First-principles data

[LDA] SbVN₂Cl₂, two-dimensional (2D) nanosheet, under an in-plane biaxial strain of +1.6%: work function = 5.99 eV
[GW (G0W0@LDA)] orthorhombic SnHfO₄ (Cmmm, no. 65): calculated E_gap = 4.25 eV
[GGA-PBE] orthorhombic Pt₂GeSi (Pmn2₁, no. 31): average volume per atom = 16.1 Å3/atom
[GGA-PBEsol] monoclinic WMoB₈ (C2/m, no. 12): density of states within about 0.2 eV of the Fermi energy = 0.094 states/eV per atom
[PBE0] CuAu-I ordered InGaAs2 (P-4m2): calculated E_gap = 1.31 eV [measured: Ga0.5In0.5As (alloy): band gap 0.8 eV (polycrystal, 100 K, direct, n = 5e16 to 2.5e18 cm-3, photoconductivity)]
[MACE-MPA-0 (machine-learned potential)] Pb2ScNbO6 (Pmm2) (remark: without LO-TO splitting): highest Γ-point phonon frequency = 708 cm-1
[HSE06@PBE] monoclinic Y₂La₂N₃F₃ (Pm, no. 6): calculated direct band gap = 3.314 eV
[GGA-PBEsol] trigonal Ni₂Pt₂CoSi₄ (P3m1, no. 156), +1% strain applied along the [0001] axis: average volume per atom = 13.8 Å3/atom